double perovskite cesium silver indium bromide was studied in DFT (PBE), where its elastic constant C44 equals 8.42 GPa and its isotropic Poisson ratio (VRH) equals 0.415.